Simulation summary

We ran r2SCAN meta-GGA on a (110) slab of tetragonal Sr₂CaBN₃ (P4/mmm) (7.8 Å slab) and found that its ionization potential is 2.8 eV.
We ran r2SCAN+D3(BJ) on a (101̄0) slab of 2H-CuAlO₂ (12.3 Å slab) and found that its ionization potential is 4.8 eV.
When a (010) slab of double perovskite Ca₂MgWO₆ (8.3 Å slab) is calculated with HISS+SOC, the ionization potential is 7.0 eV.
When a film with its surfaces parallel to the (110) planes of MgGeO₃ (thickness ~8 Å, S replacing the outermost O atoms) is calculated with DFT (PBEsol), the ionization potential is 5.9 eV.
When an atomically thin sheet of rhombohedral VSe₂ (R3m) (2-layer-thick film) is calculated with r2SCAN+D3(BJ) (remark: doubtful), the ionization potential is 5.5 eV.
When the (11-20) surface of Cd2ZnS2Te (P3m1) (10.4 Å film) is calculated with vdW-DF2, the ionization potential is 5.5 eV.
We ran r2SCAN meta-GGA on a (112̄0) slab of trigonal Ga₃AlAs₄ (P3m1) (6.0 Å slab) and found that its ionization potential is 5.6 eV.
We ran rMS-RPBEl on a (001) slab of tetragonal Mg₄VO₅ (I4/m) (8.5 Å slab) (remark: not the ground state) and found that its ionization potential is 1.5 eV.
When a (100) slab of orthorhombic CdHgTe₂ (Pnma) (11.6 Å slab) is calculated with r2SCAN meta-GGA, the ionization potential is 5.4 eV.
When a (110) slab of zinc-blende BeO (13.4 Å slab) is calculated with HSE06 hybrid DFT, the ionization potential is 8.4 eV.
When the (010) surface of BaScAuSe3 (P21/m) (4.1 Å film) is calculated with HSE06 hybrid DFT, the ionization potential is 5.8 eV.
We ran DFT (PBEsol) on the (001) surface of Ga4SiO8 (C2/m) (7.5 Å film) and found that its ionization potential is 6.7 eV.